Q: What does DFT-r2SCAN give for HfMoRu (P4mm)?
A: The ΔHf is -0.56 eV/atom.

Q: What does DFT-r2SCAN give for MgAu3Al5 (No. 129)?
A: The ΔHf is -0.45 eV/atom.

Task: estimate the DFT-r2SCAN result for LiFe2NbO6 (No. 60).
Answer: ΔHf -2.17 eV/atom

Task: estimate the r2SCAN+rVV10 result for ZnSnSiO5 (No. 62).
Answer: ΔHf -2.23 eV/atom

Q: What does DFT-r2SCAN give for BaMn2N2 (No. 15)?
A: The ΔHf is -0.67 eV/atom.

Q: What does r2SCAN+rVV10 give for Cu4SnTe4 (No. 10)?
A: The ΔHf is -0.08 eV/atom.

Task: estimate the r2SCAN+rVV10 result for Nb2MnH2 (P-3).
Answer: ΔHf -0.09 eV/atom

Task: estimate the DFT-r2SCAN result for Sc2MoO5 (No. 58).
Answer: ΔHf -3.13 eV/atom

Q: What does DFT-r2SCAN give for SrZnAl2S5 (No. 18)?
A: The ΔHf is -1.48 eV/atom.

Q: What does DFT-HSE06 give for Ag26W7O34 (C2)?
A: The ΔHf is -0.92 eV/atom.

Q: What does r2SCAN+rVV10 give for CuAu5Se3 (No. 12)?
A: The ΔHf is -0.05 eV/atom.

Task: estimate the r2SCAN+U result for corundum-type Ga2O3.
Answer: ΔHf -2.16 eV/atom
Experimentally, Ga2O3 (C2/m) has a formation enthalpy of -1079 kJ/mol.

Q: What does DFT-r2SCAN give for BaYZrPdAu (Cmcm)?
A: The ΔHf is -0.62 eV/atom.

Q: What does DFT-r2SCAN give for Ba2LaTi3H3O6 (No. 194) (no spin)?
A: The ΔHf is -2.46 eV/atom.

Q: What does r2SCAN+U give for Cu2Ni5O8 (P4/mnc)?
A: The ΔHf is -1.02 eV/atom.

Q: What does DFT-r2SCAN give for NaBaAlTeO6 (No. 216)?
A: The ΔHf is -2.21 eV/atom.